Calculated properties

* PdPS [Pbcn]: derived from HSE06, and from the study of doping limits (r²SCAN+rVV10, against HSE06's band edges) span between the two doping limits 2.45 eV
* trigonal Ni15TaSi24 [P3m1]: r2SCAN volume 13 Å³/atom
* tetragonal HgGd2S4 [I-42d]: r2SCAN calculated band gap 1.4 eV
* delta′-SrSiO3 [P21/c], (100) surface: G0W0@r²SCAN, with the vacuum from r²SCAN (remark: about 1.6 eV less on a face of like energy) electron affinity by G0W0 at the most stable face 1.28 eV, ionisation energy by G0W0 at the most stable face 9.13 eV
* cubic ScHo3O6 [Ia-3]: HSE06 density 7.61 g/cm³, energy above competing phases 26 meV/atom
* monoclinic Sc3SiTe2(131) surface [C2/m]: the study of adsorption in HSE06 (starting from r²SCAN's structures) adsorption energy of H by HSE06 0.05 eV
* triclinic NbZr7O16 [P1]: r2SCAN (remark: the magnetic order is undecided) largest atomic moment 0.45 μB, magnetisation 0.04 T, lead of parallel spins over the best other order 1 meV per magnetic atom
* scheelite LuLF: r2SCAN volume 11 Å³/atom
* tetragonal Pd15ThY4(113) surface [P4/mmm]: r2SCAN work function 3.9 eV
* orthorhombic Ir2Tm3Si3(010) surface [Cmcm]: r2SCAN surface energy 1.2 J/m2
* hexagonal GaYGe(10-12) surface [P63/mmc]: r2SCAN work function 4.1 eV
* TbTiO3Br [C2/m]: HSE06 (remark: 4f levels left out) calculated least direct gap 4.40 eV, calculated band gap with spin-orbit coupling 4.29 eV